Computed values

- cadmium iodide CdI3 (C2), +2.4% biaxial strain in the (100) plane, other dimensions held: r2SCAN meta-GGA onset of the high-absorption region (α ≥ 10/μm) 2.550 eV, power reflection coefficient at 589 nm 19.37 %, index of refraction at 589 nm 2.572, k at 589 nm 0.002, index of refraction at 193 nm 2.060, k at 193 nm 0.823